amorphous InGaZnO4 of low density (5.53 g/cm³), In atom (with a share of the trapped electrons; neighbours O at 2.11, 2.14, 2.21, 2.24 and 2.34 Å; nearest metal In at 3.03 Å; 4.46 Å from the defect) at interstitial H (charge -1; as a hydroxyl; nearest metals Ga at 2.4 Å, In at 2.8 Å, In at 2.8 Å, Ga at 2.9 Å and Zn at 2.9 Å) / HSE06 on r²SCAN geometries (remark: such values missed their lab check, which had only other elements; a learned potential made the glass; it may ionize in a larger cell; metals trap two of the electrons, and in HSE06 such forms are almost never as stable as charge +1; includes a lasting rearrangement of the glass) / QCC C_Q for In-115 155 MHz / electric-field-gradient (EFG) asymmetry η 0.34
polar orthorhombic (Pca21) HfO2 with uncompensated vacancies on 1.56% of the O sites, (001) film at +2% biaxial strain, Hf32O63 cell / DFT-LDA (remark: not checked against measurements) / unit-cell parameter a 5.285 Å / b 5.076 Å / c-axis lattice parameter 4.922 Å
vapor-phase elimination of atomic H from NH2 to give NH / B2GP-PLYP-D3(BJ)//ωB97X-D3(BJ) (remark: not checked against measurements) / BDE at 0 K 3.89 eV
clean m-HfO2(-111), C atom (in C3H9Si; bonded to 3 H and Si; one of 3 alike) of the adsorbed product of the step SiMe3(NMe2) → SiMe3* + NMe2*, coverage 0.76 × 10¹⁴ cm⁻² / r²SCAN ΔSCF on r²SCAN+rVV10 geometries (remark: its lab check passed, but had no case like this; the product may have lower forms) / C 1s BE (vs. E_vac of the adsorbate-free surface, one-point calibration to experiment) 289.48 eV
nitrogen at the Σ5 (001) twist grain boundary in body-centered cubic molybdenum, solute concentration at the boundary of 1 atom/0.99 nm² / r²SCAN (remark: not checked against measurements) / interstitial free-surface segregation energy relative to bulk Mo, solute left where the cleavage places it (negative when bound) -2.78 eV
amorphous multicomponent oxide with In, Ga and Zn cations in a mole ratio of 1:2:1, Ga atom (bonded to 5 O at 1.88 to 2.08 Å), quenched structure 4, no defects / HSE06 on r²SCAN geometries (remark: such values missed their lab check; a learned potential made the glass) / ⁷¹Ga QCC (C_Q) 10.9 MHz
substitutional S on the Rh site 0.5 Å below the Si-terminated (011) surface of MnP-type RhSi, indexed with b < a < c, S off-site after relaxation / rev-vdW-DF2 (remark: metastable, as the impurity lies lower away from the site) / Δz of S from the topmost clean-surface atoms (positive outward) 0.76 Å / off-site displacement of S 1.51 Å / nearest-neighbor S–Si distance 2.29 Å / nearest-neighbor S–Rh distance 2.44 Å / net Bader charge of S -0.94 e / maximum host-atom displacement 0.99 Å
reaction MnH(CO)(g) + e⁻ → MnH⁻(g) + CO(g) / B2GP-PLYP-D3(BJ)//ωB97X-D3(BJ) (remark: not checked against measurements; spin-contaminated) / thermodynamic threshold energy at 0 K -0.26 eV
gaseous ZrEtCl, name: chloro(ethyl)zirconium / PBE0-D3(BJ)//ωB97X-D3(BJ) (remark: not checked against measurements) / vertical detachment energy of the anion 0.83 eV
monoclinic ZrO2 (P21/c) alloyed with Ge at 6.25% of the metal sites, Zr30Ge2O64 SQS supercell, one configuration, matched to the polar phase's (111) plane at -1% biaxial strain, own lowest-energy orientation / r²SCAN (remark: not checked against measurements; the monoclinic phase is strongly distorted) / εr^S (static, mean) 24.1 / clamped out-of-plane static permittivity, long axis ≈55° and twofold axis ≈55° from the film normal, normal within its acute angle 21.4 / ⟨ε∞⟩ 4.82 / smallest principal static relative permittivity, strain-clamped 17.1 / intermediate principal static κ at fixed strain 23.6 / maximum principal value of the clamped static dielectric tensor (constant strain) 31.7
bare tungsten(110), bis(tert-butylimido)bis(dimethylamido)molybdenum adsorbed on a full inhibitor layer of (dimethylamino)trimethylsilane (bound by SiMe3(NMe2) → SiC5H14N* + ½ H2; 2.0 per nm²), less one molecule per cell,, simulation cell cross-section 1.48 nm² / r²SCAN+rVV10 (remark: not checked against measurements; the inhibitors move aside, over an unknown barrier) / energy change on adsorption of the intact molecule (negative if bound) -3.34 eV
gas-phase reaction SiEt(NMe2)3 → SiEt(NMe2)2 + NMe2 / a collision-limit estimate on ωB97M-V//PBE0-D3(BJ) (remark: not checked against measurements) / log₁₀ of the upper-bound high-pressure-limit rate coefficient in s⁻¹ at 200 °C -25.2 / log₁₀ of the upper-bound high-pressure-limit rate coefficient in s⁻¹ at 300 °C -17.2 / log₁₀ of the upper-bound high-pressure-limit rate coefficient in s⁻¹ at 400 °C -11.7
an O vacancy with added H near the interface of Si4O5N2 on Si(001), 0.3 Å into the amorphous Si4O5N2 from interface 1 / HISS (remark: one site in one model; its depth differs with its charge; not checked against measurements) / Eb vs. free H atom (EF = EC of Si, positive if bound) 2.07 eV
a-SiO2 slab with 4.1 surface OH per nm², reaction [C8H11O2Si]* + Ru(tmm)(CO)3 → [C8H11O2Si]Ru(tmm)(CO)2* + CO (Ru(tmm)(CO)3 = tricarbonyl(trimethylenemethane)ruthenium) at a full inhibitor layer of trimethoxy(phenyl)silane (bound by SiPh(OMe)3 + H* → SiC8H11O2* + CH4O; 2.1 per nm²), simulation cell cross-section 1.45 nm² / rev-vdW-DF2//r²SCAN+rVV10 (remark: not checked against measurements; one patch of a glass that a learned potential made; the slab has a lower form) / energy change of reaction from isolated reactants to adsorbed products 1.05 eV / overall reaction energy, separated reactants to separated products 1.15 eV
CH3OH adsorbed on the Ir(111) surface precovered with 11.6 × 10^14 F atoms/cm², cell cross-section 1.03 nm^2 / rev-vdW-DF2 (remark: this method missed its lab check on clean surfaces) / Ead (negative = bound) -1.94 eV / adsorption energy difference from the bare surface (positive if weaker) -1.23 eV
aqueous conversion of [Si(C2H4NO2)(OH)3] (trigonal bipyramidal, singlet, ligand bound by 1 O on N and 1 carbonyl O, protonated at amide N) to [Si(C2H4NO2)(OH)3] (tetrahedral, singlet, ligand bound by 1 O on N, protonated at amide N), ligand, in any protonation state: acetohydroxamate / r²SCAN-D4/SMD//B3LYP-D4 with no outer waters (remark: not checked against measurements) / standard Gibbs free energy change at 25 °C 6.9 kJ/mol
Σ5 (310) twin boundary in B20 CoSi / r²SCAN (remark: r2SCAN probably overstates its magnetism) / r_max of interstitial sites (site centre to nearest nucleus) 1.98 Å
CH4 adsorbed on the clean α-Al2O3(0001) surface, molecularly adsorbed at 0.73 per nm² / r²SCAN+rVV10 / shortest C(adsorbate)-Al(surface) bond length 2.38 Å / largest-magnitude change in C-H bond length on adsorption (signed) 0.008 Å
the gas-phase dissociative electron attachment e⁻ + XeF2 → XeF⁻ (as loosely held pieces) + F / r²SCAN-D4//ωB97X-D3(BJ) (remark: not checked against measurements) / thermodynamic threshold energy at 0 K -0.74 eV
aqueous oxidation of the Si-Si bond of Si(SiH3)(NH2)(OH)-SiH3 (a cluster model of silicon with nitrogen) by HO2⁻, 3 extra explicit H2O, [etchant] = 1 M, multistep oxidation pathway / r²SCAN-D4/SMD//B3LYP-D4 (remark: this method missed its lab check) / ΔG‡ at 25 °C (maximum rise in G from the reactants or any prior minimum) 32.4 kJ/mol / log10 of the per-bond transition state theory rate in s⁻¹ at 25 °C in 1 M etchant 7.1
the reaction C2H4* + O* → CH2CH* + OH* on Ni(111) / harmonic transition-state theory on r²SCAN+rVV10//rev-vdW-DF2 (remark: the same calculation in rev-vdW-DF2 missed its lab check on barriers) / log10 of the forward rate coefficient in s⁻¹ per surface site at 200 °C, for unit coverages of the reactants 2.0 / log10 of the forward rate coefficient in s⁻¹ per surface site at 300 °C, for unit coverages of the reactants 3.9 / log10 of the forward rate coefficient in s⁻¹ per surface site at 400 °C, for unit coverages of the reactants 5.3 / common logarithm of the rate constant of the back reaction in s⁻¹ per site, at 300 °C and unit coverages 4.3
amorphous SiCN:H with a hydrogen content of 21 at.% (simulation cell Si46N32C26H28), reaction Si-H + HF → Si-F + H2 of one molecule with one Si-H bond, at one 1.48 Å bond picked for a low product, with the attacked Si bonded to 1 H and 3 N, and the leaving H to 1 Si, at the transition state / r²SCAN+rVV10 (remark: the glass is a bond-switching model) / magnitude of the imaginary frequency with all other glass atoms fixed 748 cm⁻¹ / Si···H separation of the attacked centre and the leaving atom 1.67 Å / internuclear distance r between the attacked silicon and the fluorine of the attacking molecule 2.07 Å / distance d(F–H) between the molecule's F and the H being transferred 1.18 Å / leaving-H to transferred-H distance 0.98 Å
polar orthorhombic (Pca21) HfO2 with Ce on 6.25% of the cation sites, (111) film at +1% biaxial strain, one quasi-random Hf30Ce2O64 cell, uniform polarization reversal with oxygen crossing the cation planes, through Pbcm / r²SCAN+rVV10 / average anion displacement during polarization switching, measured against the cations 0.732 Å / effective charge of an anion over its travel -2.05 e
splitting of the silicon–fluorine bond of Si(SiH3)3–F (a cluster mimicking silicon etched with a halogen) by OH⁻ in water, no further explicit waters, etchant at 1 mol/L, associative path / r²SCAN-D4/SMD//B3LYP-D4 (remark: this method missed its lab check; the change with temperature is unreliable; with so few waters the separated reactants lie too high, so the etchant seems too reactive) / log10 of the per-bond transition state theory rate in s⁻¹ at 80 °C in 1 M etchant 8.1